Computed values

Crystal  Case  Functional  Remark  Result
decomposition of adsorbed CCHCHCHCHC to adsorbed CCHCHCHCC and adsorbed H on silicon-terminated TiSi(210) (indexed with b < c < a)  -  rev-vdW-DF2  not checked against measurements  reaction energy at infinite separation of the adsorbed species 0.48 eV
Si adatom layer on NiSi(111) terminated by both Ni and Si atoms  1.16 nm² surface supercell  RPBE//rev-vdW-DF2  not checked against measurements; lies above a mixture of thinner and denser layers in rev-vdW-DF2  average formation energy per adsorbed species at 3.5 per square nanometre, relative to SiH4 and H2 in the gas phase -0.26 eV; average formation energy per adsorbed species at 5.2 per square nanometre, relative to SiH4 and H2 in the gas phase -0.03 eV; average formation energy per adsorbed species at 7.8 per square nanometre, relative to SiH4 and H2 in the gas phase 0.05 eV; average formation energy per adsorbed species at 10.4 per square nanometre, relative to SiH4 and H2 in the gas phase 0.09 eV